Compound & Space group & Case & Functional & Remark & Result \\
\hline
the reaction BH2OC(CF3)(CHC(CF3)(O))* → hfac* + BH2* on Rh(111) & - & hfac: hexafluoroacetylacetonate & r2SCAN+rVV10//rev-vdW-DF2 & the same calculation in rev-vdW-DF2 missed its lab check; the barrier may be far too high, as the path may not begin at the reactant's lowest pose; the slab's lower magnetic state isn't used & transition-state level on the energy profile, with the gas-phase reactant as zero -2.43 eV \\
diamond cubic Si & Fd-3m & Ge on Si's site next to a vacancy of Si, net spin 0 μB at charge +2 and 1 μB at charge +1 & HSE06 + one-dimensional multiphonon theory & such values missed their lab check badly, and real capture can be far faster & hole capture cross-section σ$_{p}$ at 300 K via direct multiphonon emission, defect charge q = +1 before capture 1.7e-16 cm²; hole capture cross-section σ$_{p}$ at 150 K via direct multiphonon emission, defect charge q = +1 before capture 6.9e-17 cm²; hole capture cross-section σ$_{p}$ at 450 K via direct multiphonon emission, defect charge q = +1 before capture 2.3e-16 cm²; nonradiative hole capture coefficient at 300 K, direct multiphonon emission, for a centre initially in charge state +1 2.7e-09 cm³/s; E$_{a}$ of the hole-capture cross-section σ$_{p}$(T) around 300 K (initial charge state q = +1) 0.02 eV \\
underdense amorphous InGaZnO$_{4}$ of density 4.75 g/cm³ & - & O atom (bonded to 2 In, 1 Ga and 1 Zn; 2.80 Å from the defect) at an O vacancy (charge +2; the missing O was bonded to 1 In and 3 Zn; nearest metals In at 2.0 Å, Zn at 2.0 Å, Zn at 2.3 Å, Zn at 3.1 Å and Zn at 3.2 Å) & r²SCAN & not checked against measurements; a learned potential made the glass; without the cell's charged background, about 0.2 eV higher per unit of positive charge; with the core hole its sign may differ & O 1s BE shift (initial state only) vs. mean O BE of the defect-free film 0.30 eV; initial-state oxygen 1s core-electron binding energy minus that of the same atom without the defect -0.04 eV \\
vacancy-compensated Ca-doped Hf$_{0.5}$Zr$_{0.5}$O$_{2}$ in the antipolar Pbca structure, 3.12% Ca on cation sites, 1.56% V_O on O sites & - & Zr$_{16}$Hf$_{15}$CaO$_{63}$ SQS supercell, one configuration, matched to the polar phase's (111) plane at -1% biaxial strain, own lowest-energy orientation & r2SCAN+rVV10 & - & crystal volume per cation-sublattice site 33.21 Å³; mean in-plane stress (tensile positive) -2.8 GPa \\